r2SCAN predicts that MgPt5P in P4/mmm, tetragonal has a n(Pt 5d) per atom summed over filled states of 9.0, a DOS-weighted average of E − E_F over occupied Pt 5d states of -3.35 eV, a n(P 3p) per atom summed over filled states of 3.5 and a DOS-weighted average of E − E_F over occupied P 3p states of -6.07 eV.